HSE06 predicts that C40 tantalum disilicide has a theoretical band gap of 0.0 eV. Experiment gives it a band gap of 0 eV (a metal, no gap). DD-RSH-CAM predicts that InY2RbS4 (P-6m2, No. 187) (-2% biaxial strain in the (11-20) plane) has a theoretical band gap of 2.6 eV. mTASK gives ordered Sn0.2Si0.8 (Imma, No. 74) (on the lattice of GeSi4) a theoretical band gap of 0.0 eV. evGW0@r²SCAN gives ZnMgSeS (Cc, No. 9) a theoretical band gap of 4.1 eV. DD-r²SCANH gives H2HgNCl (Pmma) (+1% uniaxial strain along [010], other dimensions held) a theoretical band gap of 5.0 eV. r²SCANh gives SnGeSi6 (P-42m) (+1.2% biaxial strain in the (001) plane) a theoretical band gap of 0.8 eV. B3LYP predicts that sulfur(IV) oxide (P212121, No. 19) (at 2 GPa) has a theoretical band gap of 4.2 eV. LDA predicts that AlIrTaLi (F-43m, No. 216) has a theoretical band gap of 0.3 eV. HSE06 gives ScNaSe2 (R-3m, No. 166) a theoretical band gap of 2.2 eV. HSE06 gives β-TaNO (-1% biaxial strain in the (001) plane) a theoretical band gap of 3.0 eV. When unstrained TaNO (P21/c) is measured, the band gap is 2.5 eV (approximate value). DD-r²SCANH gives Zn3MgSe3Te (P3m1, No. 156) (+1% biaxial strain in the (11-20) plane, other dimensions held) a theoretical band gap of 1.9 eV. vdW-DF3-opt2 gives In5Hf (Cmmm, No. 65) a theoretical band gap of 0.0 eV.